Calculated properties

At the r²SCAN+rVV10 shifted to the HSE06 gap level, InGa2I3 (space group I4/mmm) shows a theoretical onset above band gap of 0.16 eV, an onset of direct absorption at 10 per μm of 2.53 eV, a direct absorption at 589 nm of 3.4 per μm and an efficiency of an ideal solar cell 0.5 μm thick by direct absorption of 26.9 %. According to r²SCAN+rVV10, RbTeS3 (space group #2) has a field gradient Vzz (Rb) of 1.48 ×10²¹ V/m², a field gradient's asymmetry (Rb) of 0.85, a quadrupole coupling size (Rb) of 4.77 MHz, a highest NQR line (Rb) of 2.66 MHz, a field gradient Vzz (Te) of -33.3 ×10²¹ V/m² and a field gradient's asymmetry (Te) of 0.37.